Simulation summary

| Formula | Case | Method | Remark | Reaction barrier referenced to the separately adsorbed reactants [eV] |
|---|---|---|---|---|
| surface step CH3C(O)CC(CH2)O* + O* → CH3C(O)CC(CH)O* + OH* on the (211) face of iridium | - | RPBE//rev-vdW-DF2 | - | 1.68 |
| surface reaction NH2(ads) + O(ads) → NH(ads) + OH(ads) on Co/Si-terminated CoSi2(110) | - | r²SCAN+rVV10//rev-vdW-DF2 | the same calculation in rev-vdW-DF2 missed its lab check | 0.74 |
| MoBr4* + Zn* → MoBr3* + ZnBr* on Mo(110) (14.3 Zn/nm² precoverage) | surface cell area 1.12 nm² | RPBE//rev-vdW-DF2 | the barrier may be too low, as DFT didn't follow the whole path; DFT didn't follow the whole path | 0.32 |
| the reaction Rh(C2H4)2(acac)* + O* → Rh(CH3C(O)CHC(CH2)O)(C2H4)2* + OH* on Rh(111) | acac: acetylacetonate | rev-vdW-DF2 | this method missed its lab check | 1.06 |
| reaction Al(C2H5)3* + ScCl3* → Al(C2H5)3Cl* + ScCl2* on the Al/Sc-terminated Al3Sc(111) surface | - | optB88-vdW//rev-vdW-DF2 | the same calculation in rev-vdW-DF2 missed its lab check; the saddle is only one stage's, and another may be higher; DFT didn't follow the whole path | 1.41 |
| cyclo[C(CH2CH2)CH(O)CHCHCHCH]* + O* → cyclo[C(CH2CH)CH(O)CHCHCHCH]* + OH* on Ru(10-11) | - | r²SCAN+rVV10//rev-vdW-DF2 | the same calculation in rev-vdW-DF2 missed its lab check | 1.34 |
| reaction RuCl4* + Si* → RuCl3* + SiCl* on Ru/Si-terminated CsCl-type RuSi(110) | - | rev-vdW-DF2 | this method missed its lab check; the barrier may be too low, as DFT didn't follow the whole path | 0.48 |
| H abstraction from NH3* by Me-amd* yielding NH2* and HMe-amd* on the (111) surface of copper | HMe-amd: N,N'-dimethylacetamidine, Me-amd: N,N'-dimethylacetamidinate | r²SCAN+rVV10//rev-vdW-DF2 | the same calculation in rev-vdW-DF2 missed its lab check | 0.76 |
| reaction Ti(N(CH3)2)2(CH3)Cl* + H* → Ti(N(CH3)2)2Cl* + CH4* on Al-terminated Al3Ti(110) | - | rev-vdW-DF2 | this method missed its lab check | 0.77 |
| reaction SiBr* + H* → HBr* + Si* on Si-terminated C54-TiSi2(111) | - | r²SCAN+rVV10//rev-vdW-DF2 | the same calculation in rev-vdW-DF2 missed its lab check; only an estimate, as no saddle converged | 1.62 |
| Langmuir–Hinshelwood reaction of Ta(NH2)F* with H* yielding Ta(NH2)* and HF* on N-terminated epsilon-TaN(10-11) | - | RPBE//rev-vdW-DF2 | freeing the products takes more than this barrier; a much lower path may exist; a reactant or product has no intact minimum | 3.09 |
| step NH3* + Cl* → NH2* + HCl* on the Ni-terminated δ-Ni2Si(100) surface (axis setting b < a < c) | - | optB88-vdW//rev-vdW-DF2 | the same calculation in rev-vdW-DF2 missed its lab check | 1.39 |
| reaction between the adsorbates Al(N(CH3)2) and H that leaves one Al adatom and surface-bound HN(CH3)2 on CoAl(110) terminated by aluminum and cobalt | - | optB88-vdW//rev-vdW-DF2 | the same calculation in rev-vdW-DF2 missed its lab check; the saddle is only one stage's, and another may be higher; DFT didn't follow the whole path | 1.54 |
| surface step CH3N(C)CH2CNCH3* + O* → CH3N(C)CH2CNCH2* + OH* on the (111) face of nickel | - | RPBE//rev-vdW-DF2 | - | 1.28 |
| reaction W((CH3)3CN)2(N(CH3)2)2* + O* → W(CH3C(CH2)(CH3)N)((CH3)3CN)(N(CH3)2)2* + OH* on W(110) | - | RPBE//rev-vdW-DF2 | - | 1.65 |
| surface reaction Ti(NH)F4(ads) + H(ads) → Ti(NH)F3(ads) + HF(ads) on N/Ti-terminated TiN(100) | - | optB88-vdW//rev-vdW-DF2 | the same calculation in rev-vdW-DF2 missed its lab check; a reactant or product has no intact minimum | 1.49 |